Calculated properties

When cyclo[CH(SiCl)CHCHCHCH](ads) on Si-terminated MoSi$_{2}$(10$\bar{1}$1) (hexagonal phase) is calculated with rev-vdW-DF2, the net Bader charge of the adsorbate is -1.15 e, the work function change upon adsorption at one adsorbate per 1.07 nm² is -0.53 eV and the maximum harmonic vibrational wavenumber of the adsorbate is 3103 cm-1.

We ran r2SCAN meta-GGA on the recoil ejection of Ge from the surface of bare p(2×2)-reconstructed Si$_{0.5}$Ge$_{0.5}$(100) surface with buckled dimers (kick along the outward normal to the Ge atom, which has 1 Ge-Ge and 2 Ge-Si bonds to the surface and lies 0.01 Å below the highest atom, 1.22 nm² cell at 0 K) (remark: not checked against measurements) and found that its neutral Ge removal energy at frozen geometry is 5.65 eV.